First-principles data

Task: estimate the HSE06 ΔSCF on r2SCAN+rVV10 geometries result for a C atom (in a molecule with no bond to the surface; bonded to 3 H and O) of intact adsorbed MeOH on α-cristobalite SiO2(101) with 2.4 OSiMe3 and 2.4 OH per nm² (coverage 0.61 per nm²) (remark: not checked against measurements; one of several forms of this termination).
Answer: C 1s ΔBE vs. C bonded to 3 H and O in MeOH gas -1.26 eV